Simulation summary

Calculations on Ni₄InSn₆ (I4̄2m) with r2SCAN yield a principal EFG component Vzz at the Ni site of -1.53 ×10²¹ V/m², a Ni quadrupolar asymmetry parameter ηQ of 0.26, a Ni NQCC (absolute value) of 5.98 MHz, a highest nuclear quadrupole resonance frequency of nickel of 3.02 MHz, a principal EFG component Vzz at the In site of -4.16 ×10²¹ V/m² and an In quadrupolar asymmetry parameter ηQ of 0.00.

With r2SCAN, we obtain for Li₃Sc₂HfS₆ (C2/m) a principal EFG component Vzz at the Sc site of -0.41 ×10²¹ V/m², a Sc quadrupolar asymmetry parameter ηQ of 0.08, a Sc NQCC (absolute value) of 2.18 MHz, a highest nuclear quadrupole resonance frequency of scandium of 0.466 MHz, a principal EFG component Vzz at the Hf site of -2.84 ×10²¹ V/m² and a Hf quadrupolar asymmetry parameter ηQ of 0.02.

With r2SCAN, we obtain for SrAu₄Al₈Si (P4mm) a principal EFG component Vzz at the Sr site of 5.28 ×10²¹ V/m², a Sr quadrupolar asymmetry parameter ηQ of 0.00, a Sr NQCC (absolute value) of 39.0 MHz, a highest nuclear quadrupole resonance frequency of strontium of 6.49 MHz, a principal EFG component Vzz at the Si site of -0.88 ×10²¹ V/m² and a Si quadrupolar asymmetry parameter ηQ of 0.00.

With r2SCAN, we obtain for Ta₄GaC₂S (P6̄m2) a principal EFG component Vzz at the S site of 5.18 ×10²¹ V/m², a S quadrupolar asymmetry parameter ηQ of 0.00, a S NQCC (absolute value) of 8.69 MHz and a highest nuclear quadrupole resonance frequency of sulfur of 4.34 MHz.